Within DFT-HSE06, a vacancy of O in hexagonal La2O3 (P-3m1) (charge +1, spin 1/2, on the O site with 6 La at a mean 2.73 Å, about D3d symmetry, nucleus: La with 7 O at 2.35 to 2.75 Å, 3.82 Å from the atom with the most spin, mean of 6 alike) (remark: the isotropic part lacks core polarization) is found to have a ¹³⁹La Fermi contact hyperfine coupling of 10.0 MHz and an axial component T of the ¹³⁹La A-tensor (A∥ = a<sub>iso</sub> + 2T) of 0.17 MHz.
one Cr atom on free-standing monolayer h-BN with a single N vacancy was studied in HSE06+rVV10 on r²SCAN+rVV10 geometries (remark: not checked against measurements), where its through-sheet diffusion barrier from above, starting at the landing site equals 2.71 eV and its E<sub>a</sub> for penetration of the sheet from below, from the landing site equals 2.71 eV.
the gas-phase dissociation MnMe(CO)4⁺ → Mn(CO)4⁺ + CH3 was studied in ωB97M-V//ωB97X-D3(BJ) (remark: not checked against measurements; far from the other functionals; a ground state's spin is unsure), where its E<sub>diss</sub> at 0 K equals 1.24 eV.
A copper interstitial defect neighboring a substitutional carbon impurity at the oxygen site in α-quartz SiO<sub>2</sub> (P3<sub>2</sub>21, no. 154) (charge 0, spin 1/2, about C1 symmetry, nucleus: O with 2 Si at 1.60 to 1.65 Å, 2.79 Å from the atom with the most spin) was studied in DFT-HSE06, where its isotropic ¹⁷O hyperfine constant A<sub>iso</sub> equals -8.37 MHz, its A<sub>dip</sub>(¹⁷O) (A∥ = A<sub>iso</sub> + 2A_dip) equals -1.99 MHz, its ¹⁷O quadrupolar coupling constant C<sub>Q</sub> equals -5.33 MHz, its electric field gradient asymmetry parameter equals 0.27, its Voronoi spin population of the atom equals 0.011 electrons and its PAW-sphere s spin population of the atom equals 0.001 electrons.
Within scalar-relativistic r²SCAN, an isolated pair of neutral Ge and Se atoms (lowest electronic state found, head-on collision, by centre-of-mass energy) (remark: not checked against measurements) is found to have a r<sub>min</sub> at 1 eV of 1.638 Å, a r<sub>min</sub> at 3 eV of 1.588 Å, a r<sub>min</sub> at 10 eV of 1.467 Å, a r<sub>min</sub> at 30 eV of 1.283 Å, a r<sub>min</sub> at 100 eV of 1.029 Å and a r<sub>min</sub> at 300 eV of 0.808 Å.
An N atom (in C10H24MoN3; bonded to 2 C and Mo) of the adsorbed product of the step N-H* + Mo(NtBu)2(NMe2)2 → N-Mo(NtBu)2(NMe2)* + HNMe2 on β-Si<sub>3</sub>N<sub>4</sub>(0001) termination carrying 6.0 NH<sub>2</sub> + 6.0 NH per nm² (adsorbate coverage of 0.67 per nm²) was studied in r²SCAN on r²SCAN+rVV10 geometries (remark: the product may have lower forms), where its Bader atomic charge q(N) in the electronic ground state equals -1.23 e, its q<sub>Bader</sub>(N) with the core hole (hole charge included) equals -1.17 e and its core-hole-induced increase in the adsorbate's Bader electron count (overestimates CT) equals 0.19.
Within DFT-r2SCAN, an O atom (bonded to 1 In, 1 Ga and 2 Zn at 1.90 to 2.12 Å) in amorphous phase of In-Ga-Zn-O with 2:1:3 cation stoichiometry (undefected host, quenched structure no. 2) (remark: such values missed their lab check; a learned potential made the glass) is found to have a ¹⁷O quadrupole coupling C_Q (eQV_zz/h) of -3.24 MHz and a quadrupolar asymmetry parameter η<sub>Q</sub> of 0.65.
the reaction Ru(C2H4)Cl3* → RuCl3* + C2H4* on Al-terminated RuAl(100) was studied in r²SCAN+rVV10//rev-vdW-DF2 (remark: the same calculation in rev-vdW-DF2 missed its lab check; the program warned about an electronic state), where its barrier height from the adsorbed reactant to the transition state equals 1.65 eV.